First-principles data

a 4-atom W cluster on TiN(111), with a full layer of O in the places of the next N, and H on one O in three (most stable cluster geometry obtained, surface reaction not included) was studied in GGA-PBEsol (remark: the same calculation in r2SCAN+rVV10 missed its lab check; a much lower form may have been missed; rests on an intact structure that is metastable against reacting with the surface; an idealized termination), where its binding energy per atom relative to isolated adatoms (positive = bound) equals 1.57 eV, its energy per atom relative to the bulk metal equals 3.91 eV, its Eb/n relative to isolated gas-phase atoms (positive = bound) equals 5.23 eV and its reaction energy for dissociation into adsorbed fragments of 2 and 2 atoms equals 5.04 eV.